Compound	Symmetry	System	Theory	Remark	Work function [eV]
TiMoSi2	-	(100) film, about 8 Å thick (on the ordered crystal's own axes), with Ta for the outermost Ti	PBE+rVV10L	-	4.5
NbSSe	-	Ta atom occupying a Nb lattice site in a sheet, with 25% tantalum and +1% equibiaxial strain in the sheet plane	optB88-vdW	doubtful	5.9
GaCo3(0001) surface	P6_3/mmc	film thickness 4.0 Å	PBEsol	-	4.9
Au	-	(111) film, roughly 12 Å in thickness, outermost Au sites occupied by Ag	PBEsol	-	4.8